* monoclinic Sr4CdInSnSi in Cm: LDA (remark: doubtful: it includes the strain energy of another functional's geometry) E_mix (ref. Sr4CdInSi2 and Sr4CdInSn2, both Pmm2) 6.146 meV per atom
* orthorhombic Sr8Cd2In2SnSi3 in Fmm2: r2SCAN E_mix (ref. Sr4CdInSi2 and Sr4CdInSn2, both Pmm2) 6.184 meV per atom
* Sr8Cd2In2Sn3Si in Fmm2: LDA (remark: doubtful: it includes the strain energy of another functional's geometry) E_mix (ref. Sr4CdInSi2 and Sr4CdInSn2, both Pmm2) 4.900 meV per atom